r²SCAN gives Mg substituting for Co in Co3Si (P63/mmc) (1 in 18) an a-axis lattice constant of 4.942 Å, a lattice parameter c of 3.939 Å, a mean dopant–neighbour distance over the 12 closest atoms of 2.502 Å and a change in cell volume per atom of 2.331 %.
GGA-PBEsol predicts that a (001) film of AuIn (about 13 Å thick) has an a-axis lattice constant of 3.642 Å, a b-axis lattice constant of 10.65 Å, an average distance from each atom to its closest neighbor of 2.796 Å and a height difference Δz between the highest and lowest atoms of 10.76 Å.